DFT results

1. bare Ru(0001) versus methylated amorphous SiO2 (a model of SiOCH), with 2.8 Si-CH3 and 1.4 OH per nm², initial uptake of bis(ethylcyclopentadienyl)ruthenium after the inhibitor methoxytrimethylsilane (100 Pa; a layer with a one-molecule gap in each cell wherever it stays), P_prec = 10 Pa: transition-state theory on r²SCAN+rVV10 (no better than guessing on published processes) (remark: this method missed its lab check on sticking probabilities; first steps on ideal surfaces, not a film's selectivity; one patch of a glass that a learned potential made; the limits are for a further step that takes 1 s or no time; the slab may have a lower form; this approach missed its lab check on selectivity; uptake on Ru(0001) is rough; uptake on SiOCH may be too high) lower bound on the base-10 logarithm of the uptake rate on Ru(0001) relative to SiOCH at 150 °C 18.7, upper bound on log10 of the uptake-rate ratio, Ru(0001) to SiOCH, at 150 °C 22.6